{"formula": "(111)-stacked superlattice of perovskite-structured SrTiO3 and LaScO3", "case": "alternating 3 and 1 cation layers, stress-free, space group P1, pseudocubic axes with a ≤ b ≤ c", "xc": "r2SCAN+rVV10", "remark": "this method missed its lab check; the cell is polar, so this may be a frozen ferroelectric's response; its symmetry isn't settled; omits the quantum motion that keeps real SrTiO3 non-polar", "frequency of the soft mode polarized along a [1/cm]": 151, "soft-mode frequency ω_s in the b direction [1/cm]": 21, "frequency of the c-polarised soft phonon [1/cm]": 176, "soft-mode fraction of the ionic dielectric constant along a": 0.29, "relative weight of the soft mode in the phonon part of the permittivity (E ∥ b)": 0.12, "fraction of the c-axis ionic permittivity due to the soft mode": 0.18}
{"formula": "reaction Ru(CH3C(CH)CHC(CH2)CH3)(EtCp)* → Ru(EtCp)* + CH3C(CH)CHC(CH2)CH3* on Ru(10-15)", "xc": "harmonic transition-state theory on RPBE//rev-vdW-DF2", "remark": "no saddle, as the path falls straight to the products", "log10 of the forward rate constant in s⁻¹ at 200 °C": -2.4, "log10 of the forward rate constant in s⁻¹ at 300 °C": 0.2, "log10 of the forward rate constant in s⁻¹ at 400 °C": 2.1, "common logarithm of the rate constant of the back reaction in s⁻¹ per site, at 300 °C and unit coverages": -3.0}
{"formula": "amorphous GaZnO_x (Ga/Zn = 2/1)", "case": "Zn atom (neighbours O at 1.91, 1.93, 1.94 and 2.03 Å; nearest metal Zn at 2.91 Å; 4.03 Å from the defect) at interstitial H (charge 0; as H on metal; nearest metals Zn at 1.7 Å, Zn at 1.8 Å, Zn at 2.1 Å, Ga at 3.3 Å and Ga at 3.5 Å)", "xc": "DFT (r2SCAN)", "remark": "a learned potential made the glass; the isotropic part lacks core polarization; this form is never the stable one in HSE06", "A_iso(⁶⁷Zn) [MHz]": -9.4, "⁶⁷Zn HFC tensor principal value of least magnitude [MHz]": -7.3, "principal ⁶⁷Zn HFCC (middle in magnitude) [MHz]": -9.2, "⁶⁷Zn hyperfine tensor eigenvalue of greatest magnitude [MHz]": -11.5}
{"formula": "AlH(CH3)2I* + TiI3* → Al(CH3)2I* + TiHI3* on Al3Ti(110) (Al termination)", "xc": "RPBE//rev-vdW-DF2", "remark": "a bond is so stretched that an adsorbate may be little more than its pieces; the saddle is only one stage's, and another may be higher; the barrier may be far too high, as the path may not begin at the reactant's lowest pose; DFT didn't follow the whole path", "activation energy relative to the separately adsorbed reactants [eV]": 0.46}
{"formula": "fluorinated α-Al2O3(0001), with 15.3 F per nm²", "case": "ligand transfer F* + SiCl4 → Cl* + SiFCl3, which hands Cl to a top Al atom (originally bonded to 3 O and 3 F; already with 1 Cl in place of as many F), 1.37 nm² cell", "xc": "ωB97M-V//r2SCAN+rVV10", "remark": "not checked against measurements; a surface atom is also pulled from its site", "ΔE from separated reactants to adsorbed products, prior to desorption [eV]": 1.49}
{"formula": "surface reaction IrF6_ads → IrF5_ads + F_ads on Ir(111) with 5.8 × 10¹⁴ cm⁻² of preadsorbed F", "case": "surface cell area 1.03 nm²", "xc": "optB88-vdW//rev-vdW-DF2", "remark": "the same calculation in rev-vdW-DF2 missed its lab check on clean surfaces' barriers", "E_a from the adsorbed reactant [eV]": 0.31, "saddle-point energy with respect to the gaseous reactant [eV]": -2.08, "ΔE_a,app (covered − clean), with gas-phase reference states [eV]": 0.26}
{"formula": "wurtzite-type CoO(0001) surface with a bridging OH coverage of 5.7 nm⁻² (model of the native oxide of Co)", "case": "reaction [C2H3O2]* + MoCl5 → Cl* + [C2H3O2]MoCl4* at a full inhibitor layer of acetic acid (bound by AcOH + OH* → C2H3O2* + H2O; 5.7 per nm²), 1.40 nm² supercell", "xc": "optB88-vdW//r2SCAN+rVV10", "remark": "not checked against measurements; from a constrained structure, not a true saddle; its electronic state is in doubt; the adsorbed precursor is ionized, so this holds only at about one per cell; this method nearly closes the oxide's gap", "activation energy from the adsorbed state [eV]": 0.96}
{"formula": "tetragonal P42/nmc ZrO2 with Ga substituting 6.25% of the cation sites and charge-compensating vacancies on 1.56% of the O sites", "case": "-2% biaxial strain relative to the polar phase's (001) plane, lowest-energy orientation for this phase, one Zr30Ga2O63 SQS cell", "xc": "DFT (r2SCAN)", "remark": "not checked against measurements", "shortest edge length of the pseudo-cubic unit cell [Å]": 4.960, "middle pseudocubic lattice parameter [Å]": 5.124, "longest pseudocubic axis [Å]": 5.175}